PBEsol predicts that Hf₃TiRh₄Ge₄ [Pm] has an average DOS within approximately ±0.4 eV of the Fermi level of 0.644 states/eV per atom.
LDA gives vanadium diselenide [P6₃mc] a net magnetization of 0.2 μ_B/atom.
WC gives CsMnOsO₆ [P312] a net magnetization of 0.4 μ_B/atom.
TM gives Y6ScInN8 [P2/m] (-1.6% uniaxial strain along [100]) a theoretical energy band gap of 0.5 eV.
r2SCAN predicts that In₈O₈Te₃S [P4/mmm] (on the lattice of Bi8O8Te3S) has an average DOS within approximately ±0.4 eV of the Fermi level of 0.208 states/eV per atom.
r2SCAN+rVV10 predicts that Ti₂STe₃ [Pm] has an average DOS within approximately ±0.2 eV of the Fermi level of 0.340 states/eV per atom.
BLYP predicts that L12 Ni₃Fe [Pm-3m] (remark: doubtful) has a mean Fermi velocity ⟨vF⟩ of 3.004 10⁵ m/s.
r2SCAN+rVV10 gives CoNi2Ge [P4/mmm] (remark: doubtful; without LO-TO splitting) an ω_max(Γ) of 289 cm⁻¹.
r2SCAN gives La₃RuGa [Fmmm] (+4.5% shear strain between [001] and [100]) an average DOS within approximately ±0.2 eV of the Fermi level of 0.663 states/eV per atom, an energy difference ΔE with respect to the unstrained lattice of 1.932 meV per atom and a shear stress component of 0.518 GPa.
HISS predicts that Nb₆MnAl [Pm-3] (remark: without LO-TO splitting) has an ω_max(Γ) of 325 cm⁻¹.
TASK predicts that Mg₂Cd₈S₆TeSe₃ [Pm] (at 4 GPa) has an electron effective mass m* of 0.22 m0.
GLLB-SC predicts that AsGaCl₆ [R-3] has a theoretical energy band gap of 3.2 eV.